1. orthorhombic In4GeS3 (No. 59): r2SCAN meta-GGA atomic volume 26 Å³ per atom
2. AsP5 (Cm), sheet, 1 layer: r2SCAN+D3(BJ) heat of formation 0.1 eV per atom
3. Mg2Zn3STe4 (R3m), (11-20) surface, 6.4 Å film: HSE06 hybrid DFT theoretical E_g^dir 2.860 eV
4. tetragonal Ag2ZrHf (No. 99): HSE06 hybrid DFT c33 149.0 GPa, c44 74.97 GPa, Poisson's ratio (Voigt–Reuss–Hill average) 0.296
5. VCoAs, (110) film, about 8 Å thick (on the ordered crystal's own axes), with Ir for the outermost Co: HSE06 hybrid DFT theoretical band gap 0.6 eV
6. tetragonal InZr6Hf (No. 123), neutral vacant zirconium site (VZr) (next to 4 Hf and 8 Zr), 32-atom cell: r2SCAN+SOC electronic DOS in a window of about ±0.4 eV centered on the Fermi energy 1.163 states/eV per atom
7. rhombohedral CrInO2 (No. 166), (11-20) surface, 6.0 Å film: SevenNet-l3i5 (machine-learned potential) specific surface energy 1.1 J/m^2
8. hexagonal SnPt2U (No. 194), (11-20) surface, 8.3 Å film: DFT (PBEsol) average nearest-neighbor distance ⟨d_NN⟩ 2.665 Å, vertical distance between the film's topmost and bottommost nuclei 6.511 Å, min. internuclear distance 2.617 Å
9. In2Ga4PSb5 (P3m1), Sn substituting for Sb (site 1 of 5), 1 in 20: r2SCAN meta-GGA cell parameter a 4.334 Å, c 21.69 Å, average distance from the dopant site to its 4 nearest neighbors 2.716 Å, atomic volume change ΔΩ/Ω_0 -0.210 %
10. LiH2OCl (Pmma), S substituting for Cl, 1 in 8: MS1 net magnetic moment of the simulation cell (spin only) 1 μ_B, maximum site-projected spin moment 0.521 μ_B
11. CaF2 (Fm-3m), (311) surface, 6.5 Å film: DFT (PBEsol) ionization energy 8.1 eV [measured: CaF2 (Fm-3m): ionisation energy = 11.96 eV (printed as work function, counted from valence band top)]
12. orthorhombic Ag2GeS2Se (No. 36): HSE06 hybrid DFT theoretical band gap 1.5 eV
13. monoclinic AlCu2Pt (No. 12), (010) surface, 6.9 Å film: DFT-LDA work function Φ 4.4 eV
14. In8P4As3Sb (Cm), neutral In vacancy (site 3 of 8), 32-atom cell: DFT (PBEsol) theoretical HOMO-LUMO energy gap ΔE_HL 0.000 eV
15. CaBaAsF, slab model of the (101) surface, about 8 Å thick (on the ordered crystal's own axes), with Zn for the outermost Ca: HSE06 hybrid DFT E_vac − E_CBM 2.8 eV
16. tetragonal MgCs3H5 (No. 140), silver substitutional on magnesium (AgMg), 1 in 4: vdW-DF2 (remark: doubtful: it includes the strain energy of another functional's geometry) substitution energy 3.3 eV
17. Ti2TaRu6Al3 (P-3m1), neutral Ru vacancy (next to 4 Al, 3 Ta and 1 Ti), 36-atom cell, from the pure elements: r2SCAN meta-GGA E_f 2.6 eV
18. rhombohedral Sb4Te3 (No. 166), titanium substitutional on antimony (TiSb) (6-fold site), 1 in 16: PBEsol+DMFT largest lasting magnetic moment of any d shell in the paramagnetic regime 1.895 μ_B, maximum short-time (τ = 0) d-shell moment 2.297 μ_B
19. monoclinic AlGa5N5As (No. 8), carbon substitutional on nitrogen (CN) (site 3 of 5), 1 in 15: r2SCAN meta-GGA (remark: doubtful) substitution energy 1.5 eV
20. monoclinic Si5CGe4 (No. 8), (010) surface, 5.6 Å film: DFT (PBEsol) average nearest-neighbor distance ⟨d_NN⟩ 2.203 Å, vertical distance between the film's topmost and bottommost nuclei 5.416 Å, min. internuclear distance 1.854 Å
21. TaWMo2N4 (C2), neutral Mo vacancy (site 1 of 2), 24-atom cell: HSE06 hybrid DFT electronic DOS in a window of about ±0.4 eV centered on the Fermi energy 0.254 states/eV per atom
22. tetragonal TiSiC2 (No. 115), arsenic substitutional on carbon (AsC), 1 in 16: HSE06 hybrid DFT theoretical maximum gap around the Fermi energy 1.377 eV, theoretical HOMO-LUMO energy gap ΔE_HL 0.000 eV
23. orthorhombic Al3CuAgPt (No. 25), neutral antisite aluminum on the copper sublattice (AlCu), 24-atom cell, from the pure elements: AM05 (remark: doubtful: it includes the strain energy of another functional's geometry) E_f 0.2 eV
24. pseudowollastonite-type SrSiO3, niobium substitutional on silicon (NbSi) (site 2 of 2), 1 in 6: r2SCAN0 (remark: doubtful) theoretical maximum gap around the Fermi energy 3.449 eV
25. monoclinic Zn6Ag5La3 (No. 12), neutral antisite silver on the lanthanum sublattice (AgLa) (17-fold site), 28-atom cell: DFT (PBEsol) electronic DOS in a window of about ±0.4 eV centered on the Fermi energy 0.519 states/eV per atom
26. tetragonal Co2MoTi3 (No. 123): EAM (force field) (remark: without LO-TO splitting) top zone-centre optical mode 267 cm-1
27. Mn2CoO6 (C2/m), sheet, 2 layers: r2SCAN+D3(BJ) (remark: not the ground state) ionization energy 8.4 eV
28. tetragonal CuYAs2 (No. 139), (100) surface, 5.8 Å film: DFT (PBEsol) work function Φ 4.3 eV
29. tetragonal RhMgSr2O6 (No. 87), (100) surface, 5.5 Å film: r2SCAN meta-GGA (remark: not the ground state) average nearest-neighbor distance ⟨d_NN⟩ 1.998 Å, vertical distance between the film's topmost and bottommost nuclei 4.800 Å, min. internuclear distance 1.849 Å
30. cubic GaNiRuMn (No. 216), neutral antisite nickel on the gallium sublattice (NiGa), 32-atom cell, from the pure elements: DFT (PBEsol) (remark: doubtful: the cells may be in different spin or electronic states, so their differences needn't come from the stated change) E_f 1.6 eV
31. Ca5Au4Ge (P4/mmm): HISS electronic DOS in a window of about ±0.2 eV centered on the Fermi energy 0.472 states/eV per atom
32. rhombohedral Sn2AsTe (No. 166), (11-20) surface, 8.4 Å film: DFT (PBEsol) electronic DOS in a window of about ±0.2 eV centered on the Fermi energy 0.316 states/eV per atom